Simulation summary

orthorhombic Mn3Ru3In2C2 [Pmmm, #47] by PBEsol (remark: not the ground state) → formation energy from the elements -0.01 eV per atom
InGaS2, 2D slab by HSE06 → theoretical Eg (direct) 2.833 eV
monoclinic Li2NiZrO4 [C2/m, #12] by MACE-MPA-0 (machine-learned potential) → shear modulus (VRH average) 51.20 GPa, VRH Young's modulus 129.5 GPa, Poisson's ratio (Hill) 0.264, speed of sound (longitudinal, polycrystalline) 5.896 km/s, isotropic aggregate VS 3.338 km/s, θD^el 508.1 K
ThRu2Ga2 [I4/mmm] by MS2 → mean atomic volume 17.7 Å³/atom
rhombohedral Al2AsSb [R3m, #160], +0.8% biaxial strain in the (0001) plane by PBE → mean atomic volume 27.1 Å³/atom
D022 titanium trialuminide by LDA → mean atomic volume 15.2 Å³/atom
orthorhombic Sr2Mn2O5 [Pbam, #55], -0.75% biaxial strain in the (010) plane by r2SCAN (remark: not the ground state; doubtful) → theoretical electronic band gap 0.15 eV
PbSiCl6 [P312] by PBE+D3(BJ) (remark: doubtful) → hole effective mass (harmonic mean over directions) 2.795 m₀
CaHF [F-43m] by PBEsol → mean atomic volume 13.1 Å³/atom
monoclinic WMo3Se3S3Te2 [Pm, #6], +3% biaxial strain in the (001) plane by MACE-MPA-0+D3(BJ) (machine-learned potential) → mean atomic volume 21.6 Å³/atom
trigonal Cd2Zn6S7Se [P3m1, #156] by PBEsol → electron band mass 0.15 m₀
In5Bi3 [I4/mcm], at 1 GPa by PBE → density of states within about 0.4 eV of the Fermi energy 0.523 states/eV per atom